| compound | symmetry | case | theory | remark | result |
|---|---|---|---|---|---|
| Lu2ZnS4 | R-3m, #166 | gap: HSE06, wavelength: 400, thickness: 500 | r²SCAN with independent particles and HSE06's gap, where absorption reaches 1 per μm | 1.21 eV above the gap | photon energy at which the absorption coefficient reaches 1 μm⁻¹ 3.32 eV |
| Hf2ON2 | P1, #1 | - | r²SCAN | - | E_f -2.47 eV/atom |
| TiGe2O6 | Pnnm, #58 | - | r²SCAN | - | E_f -2.31 eV/atom |
| Y2Zr2N3 | C2/m, #12 | - | r²SCAN | - | phonon-limited electrical resistivity at 300 K in the lowest-resistivity direction 42.26 μΩ-cm |
| Ag4Sn3 | R-3m, #166 | - | GGA-PBEsol | - | shear modulus of elasticity 20 GPa; E 56 GPa |
| ZnIn2GeN4 | I-4, #82 | - | r²SCAN+rVV10, Reuss's bound at 300 K | - | bulk modulus in the Reuss approximation at T = 300 K from the r2SCAN meta-GGA 159.5 GPa |
| PrNdW2N6 | Pc, #7 | - | r²SCANh | - | static relative permittivity 56.8 |
| zinc gallium telluride | I-42m, #121 | wavelength: 193 | HSE06 with independent particles, at long wavelengths | - | long-wavelength refractive index (HSE06-IPA) 2.88; static birefringence Δn (HSE06, IPA) 0.026 |